Computed values

compound; space group; theory; result
monoclinic B5C2; No. 5; r2SCAN+rVV10; theoretical band gap 3.14 eV
rhombohedral lanthanum metaborate (LaB3O6); No. 146; HSEsol; magnetic moment 0.00 μB/atom